Calculated properties

When the transition state for diffusion of C into the Al-terminated γ-TiAl(110) surface (indices of the four-atom cell, 1.5 C atoms/nm², between its most stable site on the surface and that up to 2.15 Å deep) is calculated with rev-vdW-DF2, the height of C above the clean surface's top atoms is -1.75 Å, the distance from C to the nearest Al is 1.94 Å, the distance from C to the nearest Ti is 1.99 Å and the Bader charge of C is -2.54 e.
We ran LAK on r2SCAN geometries on an O atom (bonded to 1 Ga and 2 Zn at 1.83 to 2.00 Å) in amorphous 2:1:2 indium-gallium-zinc oxide (quenched structure 5, no defects) (remark: such values missed their lab check; a learned potential made the glass) and found that its quadrupole coupling C_Q of ¹⁷O is 2.02 MHz.
When Si$_{2}$Cl$_{6}$(ads) → SiCl$_{2}$SiCl$_{3}$(ads) + Cl(ads) on CoSi$_{2}$(111) (Si termination, Si precoverage 16.1 nm⁻²) (in-plane cell area 1.12 nm²) is calculated with r2SCAN+rVV10//rev-vdW-DF2 (remark: the same calculation in rev-vdW-DF2 missed its lab check on clean surfaces' barriers), the activation barrier from the adsorbed reactant is 0.86 eV, the energy of the transition state relative to the gas-phase reactant is 0.37 eV and the energy of the transition state less that on the clean surface, both relative to the gas is 0.05 eV.
We ran transition-state theory on r2SCAN+rVV10 on the reaction As-As + HCl → As-Cl + H-As of one molecule with one As-As bond in amorphous As$_{2}$Se$_{3}$ network (bond length 2.52 Å at one typical site, As under attack bonded to 2 Se and 1 As, leaving As to 2 Se and 1 As, inclined 93° and 106° to the bond) (remark: not checked against measurements; a learned potential made the glass; other bonds change too; the highest of 4 saddles; rough, as the saddle's unstable mode wasn't resolved; no tunnelling or back reaction) and found that its log10 of the prefactor in s⁻¹ (including the zero-point term, 25 °C) is 12.9, its log10 of the rate constant in s⁻¹ (once the molecule is beside the bond, 400 °C) is -0.4, its log10 of the rate per bond in s⁻¹ (in equilibrium with the gas at 1 bar, 400 °C) is -5.6, its log10 of the prefactor in s⁻¹ (including the zero-point term, 400 °C) is 12.6, its log10 of the rate constant in s⁻¹ (once the molecule is beside the bond, 900 °C) is 5.0 and its log10 of the rate per bond in s⁻¹ (in equilibrium with the gas at 1 bar, 900 °C) is -0.7.